Relaxed structures from a DFT study of CH3CH2CH2N(CH3)CH3 adsorbed on Ni/Si-terminated NiSi(010) (axes b < a < c)

They can include metastable forms and reference structures, such as a clean host or a free molecule. Learned potentials proposed many of the starting structures, and made any amorphous part.

A slab (C5H13NNi40Si40), relaxed in rev-vdW-DF2 with the first 32 atoms held:
99
Lattice="11.2008 0 0 -5.6004 10.3126 0 0 0 25" pbc="T T F"
Ni 1.742 0.04 6
Ni 7.342 0.04 6
Si -0.473 0.931 6
Si 5.128 0.931 6
Ni 1.058 2.618 6
Ni 6.659 2.618 6
Si 3.273 3.509 6
Si 8.873 3.509 6
Ni 1.742 5.196 6
Ni 7.343 5.196 6
Si -0.473 6.087 6
Si 5.128 6.087 6
Ni 1.058 7.774 6
Ni 6.659 7.774 6
Si -2.328 8.666 6
Si 3.273 8.666 6
Si 2.328 1.647 7.682
Si 7.928 1.647 7.682
Ni -1.058 2.538 7.682
Ni 4.542 2.538 7.682
Si 0.473 4.225 7.682
Si 6.073 4.225 7.682
Ni -1.742 5.117 7.682
Ni 3.858 5.117 7.682
Si -3.273 6.803 7.682
Si 2.328 6.803 7.682
Ni -1.058 7.695 7.682
Ni 4.542 7.695 7.682
Si 0.473 9.382 7.682
Si 6.073 9.382 7.682
Ni -1.742 10.273 7.682
Ni 3.858 10.273 7.682
Si 5.149 0.949 9.327
Ni 1.043 2.622 9.345
Ni 6.668 2.633 9.344
Si 3.254 3.517 9.336
Si 8.869 3.511 9.343
Ni 7.35 5.206 9.34
Si -0.446 6.09 9.34
Si -2.359 8.672 9.33
Ni 1.724 0.05 9.359
Ni 7.366 0.042 9.37
Si -0.492 0.917 9.382
Ni 1.753 5.208 9.353
Si 5.127 6.119 9.362
Ni 1.083 7.788 9.392
Ni 6.644 7.793 9.375
Si 3.312 8.68 9.399
Si 7.949 1.646 11.035
Si 2.335 1.676 11.025
Ni -1.066 2.538 11.03
Ni 4.522 2.554 10.985
Si 0.466 4.211 11.025
Si 6.088 4.207 11.017
Ni -1.718 5.102 11.001
Ni 3.889 5.121 11.018
Si -3.237 6.786 11.019
Ni -1.083 7.692 10.972
Si 0.396 9.417 10.987
Ni -1.753 10.297 10.96
Si 2.357 6.786 11.058
Si 6.089 9.376 11.079
Ni 4.511 7.718 11.171
Ni 3.895 10.271 11.162
Ni 7.242 0.092 12.527
Ni 0.989 7.827 12.478
Ni 1.813 0.092 12.577
Ni 6.642 2.633 12.557
Ni 1.112 2.694 12.603
Ni 1.725 5.22 12.564
Ni 7.394 5.202 12.566
Si 5.3 6.031 12.601
Si -0.416 6.062 12.648
Ni 6.731 7.792 12.567
Si 5.103 0.932 12.68
Si -0.305 0.976 12.658
Si 3.25 3.508 12.684
Si 8.804 3.458 12.686
Si -2.346 8.646 12.661
Si 3.09 8.678 12.769
H 8.311 0.845 14.482
H 3.858 6.375 14.7
H 5.547 8.045 14.783
N 3.472 8.463 14.846
H 2.139 6.811 14.939
H 5.151 9.775 14.937
C 3.172 7.055 15.225
H 1.495 9.074 15.215
C 4.866 8.767 15.259
C 8.316 0.513 15.539
C 2.494 9.325 15.608
H 9.302 0.788 15.946
H 6.226 1.028 15.868
H 7.367 2.338 16.229
C 7.215 1.252 16.296
H 3.303 6.936 16.313
H 4.951 8.683 16.356
H 2.539 8.988 16.661
H 7.202 0.972 17.361

A slab (C5H13NNi40Si40), relaxed in rev-vdW-DF2 with the first 32 atoms held:
99
Lattice="11.2008 0 0 -5.6004 10.3126 0 0 0 25" pbc="T T F"
Ni 1.742 0.04 6
Ni 7.342 0.04 6
Si -0.473 0.931 6
Si 5.128 0.931 6
Ni 1.058 2.618 6
Ni 6.659 2.618 6
Si 3.273 3.509 6
Si 8.873 3.509 6
Ni 1.742 5.196 6
Ni 7.343 5.196 6
Si -0.473 6.087 6
Si 5.128 6.087 6
Ni 1.058 7.774 6
Ni 6.659 7.774 6
Si -2.328 8.666 6
Si 3.273 8.666 6
Si 2.328 1.647 7.682
Si 7.928 1.647 7.682
Ni -1.058 2.538 7.682
Ni 4.542 2.538 7.682
Si 0.473 4.225 7.682
Si 6.073 4.225 7.682
Ni -1.742 5.117 7.682
Ni 3.858 5.117 7.682
Si -3.273 6.803 7.682
Si 2.328 6.803 7.682
Ni -1.058 7.695 7.682
Ni 4.542 7.695 7.682
Si 0.473 9.382 7.682
Si 6.073 9.382 7.682
Ni -1.742 10.273 7.682
Ni 3.858 10.273 7.682
Si 5.163 0.939 9.328
Si 3.254 3.526 9.328
Ni 1.737 5.207 9.345
Ni 7.362 5.197 9.342
Si -0.464 6.09 9.339
Si 5.149 6.096 9.335
Ni 1.056 7.789 9.343
Si -2.351 8.666 9.34
Ni 1.72 0.049 9.392
Ni 7.361 0.054 9.378
Si -0.51 0.949 9.399
Ni 1.038 2.625 9.369
Ni 6.68 2.632 9.357
Si 8.896 3.492 9.382
Ni 6.65 7.79 9.353
Si 3.278 8.695 9.363
Si 2.403 1.683 10.988
Ni 4.554 2.561 10.955
Si 0.45 4.222 11.034
Si 6.069 4.254 11.021
Ni -1.733 5.118 11.021
Ni 3.882 5.135 10.986
Si -3.265 6.789 11.025
Si 2.312 6.781 11.02
Ni -1.082 7.676 11.001
Ni 4.512 7.697 11.022
Si 0.432 9.365 11.02
Ni -1.718 10.274 10.968
Si 7.912 1.649 11.081
Si 6.044 9.363 11.056
Ni -1.094 2.534 11.167
Ni 3.889 10.302 11.171
Ni 1.814 0.089 12.477
Ni 1.159 2.671 12.531
Ni 7.265 0.063 12.565
Ni 6.587 2.676 12.579
Ni 1.757 5.206 12.557
Ni 7.29 5.271 12.602
Ni 1.002 7.78 12.565
Ni 6.676 7.798 12.562
Si 3.09 8.615 12.589
Si 5.14 0.919 12.658
Si 3.301 3.507 12.678
Si 8.71 3.557 12.669
Si -0.41 6.034 12.683
Si 5.153 6.087 12.684
Si -2.383 8.636 12.654
Si -0.288 0.941 12.764
H 0.169 3.394 14.465
H 4.489 8.958 14.698
H 8.445 0.357 14.774
N 10.53 0.724 14.838
H 8.884 2.076 14.939
H -4.98 9.351 14.917
H 1.322 1.278 15.212
C 5.198 9.621 15.215
C 9.145 1.059 15.254
C 0.151 3.066 15.524
C 0.328 1.56 15.601
H -0.829 3.372 15.924
H 2.254 3.519 15.861
H 1.152 4.867 16.202
C 1.269 3.778 16.281
H 5.075 9.506 16.304
H 9.058 0.97 16.351
H 0.27 1.228 16.655
H 1.268 3.508 17.349

A slab (C5H13NNi40Si40), relaxed in rev-vdW-DF2 with the first 32 atoms held:
99
Lattice="11.2008 0 0 -5.6004 10.3126 0 0 0 25" pbc="T T F"
Ni 1.742 0.04 6
Ni 7.342 0.04 6
Si -0.473 0.931 6
Si 5.128 0.931 6
Ni 1.058 2.618 6
Ni 6.659 2.618 6
Si 3.273 3.509 6
Si 8.873 3.509 6
Ni 1.742 5.196 6
Ni 7.343 5.196 6
Si -0.473 6.087 6
Si 5.128 6.087 6
Ni 1.058 7.774 6
Ni 6.659 7.774 6
Si -2.328 8.666 6
Si 3.273 8.666 6
Si 2.328 1.647 7.682
Si 7.928 1.647 7.682
Ni -1.058 2.538 7.682
Ni 4.542 2.538 7.682
Si 0.473 4.225 7.682
Si 6.073 4.225 7.682
Ni -1.742 5.117 7.682
Ni 3.858 5.117 7.682
Si -3.273 6.803 7.682
Si 2.328 6.803 7.682
Ni -1.058 7.695 7.682
Ni 4.542 7.695 7.682
Si 0.473 9.382 7.682
Si 6.073 9.382 7.682
Ni -1.742 10.273 7.682
Ni 3.858 10.273 7.682
Ni 1.749 0.05 9.342
Si 5.151 0.937 9.342
Si 3.245 3.516 9.336
Si 5.146 6.106 9.33
Ni 1.045 7.779 9.345
Ni 6.665 7.791 9.339
Si -2.335 8.669 9.337
Si 3.258 8.672 9.337
Ni 7.354 0.051 9.351
Si -0.471 0.96 9.361
Ni 1.044 2.635 9.376
Ni 6.68 2.631 9.387
Si 8.908 3.521 9.397
Ni 1.725 5.206 9.363
Ni 7.364 5.199 9.377
Si -0.488 6.074 9.378
Si 2.361 1.626 11.022
Ni 4.514 2.535 10.986
Si 5.998 4.253 10.993
Ni 3.846 5.145 10.969
Si -3.249 6.816 11.027
Si 2.333 6.837 11.029
Ni -1.065 7.7 11.016
Ni 4.523 7.713 10.996
Si 0.468 9.371 11.021
Si 6.097 9.356 11.025
Ni -1.719 10.256 10.997
Ni 3.893 10.274 11.019
Si 7.96 1.625 11.051
Si 0.479 4.222 11.076
Ni -1.088 2.556 11.163
Ni -1.708 5.117 11.152
Ni 6.592 2.654 12.474
Ni 7.268 5.253 12.512
Ni 1.802 0.039 12.573
Ni 7.326 0.068 12.568
Si -0.296 0.871 12.599
Ni 1.121 2.637 12.565
Ni 1.789 5.257 12.572
Ni 6.662 7.79 12.576
Ni 1.104 7.856 12.603
Si 5.179 0.89 12.652
Si 3.234 3.503 12.656
Si 5.135 6.092 12.659
Si -0.333 6.152 12.659
Si -2.379 8.6 12.705
Si 3.243 8.668 12.688
Si 8.687 3.504 12.758
H -0.031 3.214 14.624
H 6.25 3.354 14.714
N 9.055 3.308 14.83
H 9.745 1.309 14.874
H 7.966 1.476 14.898
H -0.683 4.84 14.982
H 8.039 5.154 14.981
C -0.784 3.77 15.205
C 8.907 1.898 15.276
C 8.062 4.2 15.543
C 6.651 3.653 15.704
H 5.688 5.607 15.686
H 6.652 2.748 16.331
H -0.623 3.597 16.282
C 5.742 4.711 16.323
H 8.932 1.855 16.377
H 4.72 4.323 16.438
H 8.487 4.413 16.541
H 6.104 5.019 17.317

A slab (C5H13NNi40Si40), relaxed in rev-vdW-DF2 with the first 32 atoms held:
99
Lattice="11.2008 0 0 -5.6004 10.3126 0 0 0 25" pbc="T T F"
Ni 1.742 0.04 6
Ni 7.342 0.04 6
Si -0.473 0.931 6
Si 5.128 0.931 6
Ni 1.058 2.618 6
Ni 6.659 2.618 6
Si 3.273 3.509 6
Si 8.873 3.509 6
Ni 1.742 5.196 6
Ni 7.343 5.196 6
Si -0.473 6.087 6
Si 5.128 6.087 6
Ni 1.058 7.774 6
Ni 6.659 7.774 6
Si -2.328 8.666 6
Si 3.273 8.666 6
Si 2.328 1.647 7.682
Si 7.928 1.647 7.682
Ni -1.058 2.538 7.682
Ni 4.542 2.538 7.682
Si 0.473 4.225 7.682
Si 6.073 4.225 7.682
Ni -1.742 5.117 7.682
Ni 3.858 5.117 7.682
Si -3.273 6.803 7.682
Si 2.328 6.803 7.682
Ni -1.058 7.695 7.682
Ni 4.542 7.695 7.682
Si 0.473 9.382 7.682
Si 6.073 9.382 7.682
Ni -1.742 10.273 7.682
Ni 3.858 10.273 7.682
Si -0.439 0.938 9.333
Si 8.857 3.526 9.33
Ni 1.761 5.198 9.342
Ni 7.339 5.208 9.343
Si -0.451 6.091 9.333
Si 5.138 6.094 9.338
Ni 1.051 7.787 9.348
Ni 6.655 7.788 9.346
Si 3.253 8.666 9.344
Ni 7.324 0.048 9.391
Ni 1.757 0.054 9.377
Si 5.094 0.949 9.395
Ni 1.08 2.631 9.362
Ni 6.64 2.627 9.372
Si 3.293 3.493 9.381
Si -2.329 8.693 9.359
Si 8.005 1.68 10.99
Ni -1.045 2.562 10.963
Si 6.053 4.232 11.033
Si 0.467 4.259 11.021
Ni -1.72 5.132 10.993
Ni 3.867 5.127 11.013
Si -3.287 6.779 11.025
Si 2.328 6.792 11.028
Ni -1.086 7.689 11.003
Ni 4.516 7.676 11.013
Si 0.438 9.358 11.044
Si 6.039 9.357 11.027
Ni 3.884 10.273 10.98
Si 2.32 1.648 11.083
Ni 4.508 2.541 11.158
Ni -1.716 10.292 11.153
Ni 7.393 0.088 12.47
Ni 6.751 2.672 12.523
Ni 1.686 0.047 12.564
Si -0.433 0.923 12.649
Ni 1.002 2.686 12.569
Ni 7.354 5.204 12.572
Ni 1.685 5.276 12.604
Ni 1.063 7.803 12.565
Ni 6.616 7.773 12.573
Si -2.476 8.591 12.612
Si 5.289 0.946 12.74
Si 8.888 3.504 12.679
Si 3.133 3.581 12.671
Si 5.191 6.025 12.694
Si -0.457 6.092 12.692
Si 3.203 8.642 12.654
H 2.844 0.338 14.507
N 4.867 0.832 14.806
H 3.168 2.06 14.78
H -0.919 9.03 14.913
H 0.759 9.648 14.929
C 3.421 1.048 15.134
H 6.745 1.765 15.122
H 5.348 2.884 15.08
C -0.261 9.822 15.3
C 5.698 1.901 15.427
H 0.903 0.538 16.065
H 1.29 2.238 16.39
H -0.265 9.807 16.4
H 5.624 1.842 16.523
C 2.993 0.883 16.588
C 1.5 1.205 16.705
H -2.428 10.165 16.931
H 3.568 1.552 17.248
H 1.153 1.086 17.741

A slab (C5H13NNi40Si40), relaxed in rev-vdW-DF2 with the first 32 atoms held:
99
Lattice="11.2008 0 0 -5.6004 10.3126 0 0 0 25" pbc="T T F"
Ni 1.742 0.04 6
Ni 7.342 0.04 6
Si -0.473 0.931 6
Si 5.128 0.931 6
Ni 1.058 2.618 6
Ni 6.659 2.618 6
Si 3.273 3.509 6
Si 8.873 3.509 6
Ni 1.742 5.196 6
Ni 7.343 5.196 6
Si -0.473 6.087 6
Si 5.128 6.087 6
Ni 1.058 7.774 6
Ni 6.659 7.774 6
Si -2.328 8.666 6
Si 3.273 8.666 6
Si 2.328 1.647 7.682
Si 7.928 1.647 7.682
Ni -1.058 2.538 7.682
Ni 4.542 2.538 7.682
Si 0.473 4.225 7.682
Si 6.073 4.225 7.682
Ni -1.742 5.117 7.682
Ni 3.858 5.117 7.682
Si -3.273 6.803 7.682
Si 2.328 6.803 7.682
Ni -1.058 7.695 7.682
Ni 4.542 7.695 7.682
Si 0.473 9.382 7.682
Si 6.073 9.382 7.682
Ni -1.742 10.273 7.682
Ni 3.858 10.273 7.682
Ni 1.751 0.051 9.339
Si 5.151 0.932 9.341
Si 3.242 3.514 9.33
Si 5.152 6.102 9.325
Ni 1.042 7.779 9.345
Ni 6.669 7.791 9.342
Si -2.331 8.669 9.344
Si 3.252 8.677 9.332
Ni 7.352 0.052 9.352
Si -0.474 0.963 9.364
Ni 1.044 2.636 9.375
Ni 6.682 2.631 9.391
Si 8.912 3.524 9.4
Ni 1.724 5.205 9.357
Ni 7.366 5.199 9.372
Si -0.492 6.076 9.382
Si 2.361 1.625 11.022
Ni 4.519 2.531 10.977
Si 5.991 4.256 10.985
Ni 3.846 5.137 10.957
Si -3.256 6.811 11.038
Si 2.338 6.829 11.017
Ni -1.068 7.699 11.033
Ni 4.528 7.711 10.967
Si 0.467 9.37 11.027
Si 6.09 9.368 11.018
Ni -1.718 10.258 11.008
Ni 3.893 10.278 11.022
Si 7.958 1.63 11.053
Si 0.488 4.219 11.077
Ni -1.09 2.563 11.173
Ni -1.71 5.121 11.161
Ni 6.602 2.675 12.483
Ni 7.221 5.257 12.517
Ni 1.784 0.048 12.575
Ni 7.339 0.06 12.56
Si -0.315 0.877 12.621
Si 5.195 0.906 12.65
Ni 1.128 2.633 12.566
Ni 1.818 5.247 12.576
Si -0.297 6.131 12.649
Ni 1.12 7.848 12.597
Ni 6.634 7.793 12.565
Si 3.251 3.484 12.662
Si 5.086 6.098 12.679
Si -2.405 8.613 12.695
Si 3.261 8.646 12.672
Si 8.697 3.547 12.764
H 8.559 0.901 14.44
H -0.111 4.237 14.841
H -1.914 5.758 14.807
N 9.061 3.64 14.869
H 7.594 5.183 14.926
H -0.356 2.479 14.976
H 7.139 2.841 15.146
C -0.732 3.456 15.301
C -2.572 5.01 15.267
C 8.507 1.213 15.502
C 8.142 2.682 15.58
H 6.464 0.506 15.781
H 9.503 1.024 15.932
C 7.461 0.366 16.227
H 2.11 9.611 16.151
H -0.67 3.533 16.401
H -2.527 5.1 16.365
H 8.108 3.002 16.639
H 7.403 0.63 17.294
